First-principles data

r2SCAN+rVV10 run on InBaK₂As₂ (space group Pmc2₁) finished: CIELAB lightness = 62, a* (CIELAB colour) = 0.00, CIELAB b* (+ yellow, − blue) = 0.00, CIELAB chroma C* = 0.00
r2SCAN run on Rh3PtB2 (space group Pm) finished: CIELAB lightness = 79, a* (CIELAB colour) = -1, CIELAB b* (+ yellow, − blue) = 8, CIELAB chroma C* = 8
r2SCAN run on Ga₄ZnSr₅ (space group P4/mmm) finished: CIELAB lightness = 82, a* (CIELAB colour) = 2, CIELAB b* (+ yellow, − blue) = 0.00, CIELAB chroma C* = 2
r2SCAN run on Zn₃Au₂Ba₂ (space group C2/m) finished: CIELAB lightness = 81, a* (CIELAB colour) = 2, CIELAB b* (+ yellow, − blue) = 1, CIELAB chroma C* = 2
r2SCAN+rVV10 run on Sc5GeBi4 (space group I4/m) finished: CIELAB lightness = 72, a* (CIELAB colour) = 0.00, CIELAB b* (+ yellow, − blue) = -3, CIELAB chroma C* = 3
r2SCAN run on Zr₂ScAg₂S₆ (space group P3̄1m) finished: CIELAB lightness = 64, a* (CIELAB colour) = -2, CIELAB b* (+ yellow, − blue) = 0.00, CIELAB chroma C* = 2
r2SCAN run on Ca2Zn6Si3 (space group P-62m) finished: CIELAB lightness = 77, a* (CIELAB colour) = 0.00, CIELAB b* (+ yellow, − blue) = -5, CIELAB chroma C* = 5
r2SCAN run on Ti3CrRh2 (space group P4/mmm) finished: CIELAB lightness = 76, a* (CIELAB colour) = 2, CIELAB b* (+ yellow, − blue) = -1, CIELAB chroma C* = 2
r2SCAN run on Sn₂RhLa₅ (space group Pbam) finished: CIELAB lightness = 74, a* (CIELAB colour) = 1, CIELAB b* (+ yellow, − blue) = 3, CIELAB chroma C* = 4
r2SCAN run on CuNiSrSi₂ (space group I4̄m2) finished: CIELAB lightness = 66, a* (CIELAB colour) = 7, CIELAB b* (+ yellow, − blue) = -5, CIELAB chroma C* = 8
r2SCAN run on Mo₂YSiC (space group Cmcm) finished: CIELAB lightness = 77, a* (CIELAB colour) = 3, CIELAB b* (+ yellow, − blue) = 5, CIELAB chroma C* = 5
r2SCAN+U run on Co₂GdBaO₅ (space group P4/mmm) finished: CIELAB lightness = 43, a* (CIELAB colour) = 0.00, CIELAB b* (+ yellow, − blue) = -7, CIELAB chroma C* = 7